First-principles data

[r2SCAN meta-GGA] rhombohedral Co-Ag compound CoAg [No. 166], -0.8% biaxial strain parallel to (0001): cell volume per atom = 14.2 Å3/atom
[r2SCAN+rVV10] monoclinic Al1 B2 N3 [No. 12], at 1.5 GPa: cell volume per atom = 9.9 Å3/atom
[DFT (PBEsol)] rhombohedral As1 Ga3 In1 Sb3 [No. 160]: cell volume per atom = 28.5 Å3/atom
[r2SCAN meta-GGA] tetragonal Ta-Ag compound TaAg₈ [No. 139] (remark: doubtful): cell volume per atom = 17.5 Å3/atom
[DFT (PBEsol)] orthorhombic Hf-Zr-Co-Sn compound Hf₂Zr₄CoSn₂ [No. 38]: cell volume per atom = 20.5 Å3/atom
[DFT (PBEsol)] In5SnSb2AsTe [P1], +3% biaxial strain in the (001) plane: cell volume per atom = 34.8 Å3/atom
[PET-MAD-S 1.6 (machine-learned potential)] cubic francium silver fluoride (Fr₂AgF₆) [No. 225]: cell volume per atom = 20.7 Å3/atom
[EAM (force field)] hexagonal Co-Pd compound Co₃Pd [No. 187]: cell volume per atom = 12.2 Å3/atom